Simulation summary

Crystal & Case & Method & Remark & C_Q(¹⁷O) [MHz] & Asymmetry η$_Q$ of the quadrupole coupling tensor \\
\hline
amorphous InGaZnO4 & O atom (of a hydroxyl; neighbours Ga at 1.84 Å (which has 4 O), In at 2.13 Å (5 O); H at 1.055 Å; 1.05 Å from the defect) at an O vacancy holding two H (charge +2; as one H on metal and a hydroxyl; the missing O was bonded to 3 In; nearest metals In at 2.0 Å, In at 2.1 Å, In at 2.3 Å, Zn at 3.1 Å and In at 3.2 Å) & HSE06 on r2SCAN geometries & such values missed their lab check; a learned potential made the glass & 5.81 & 0.11 \\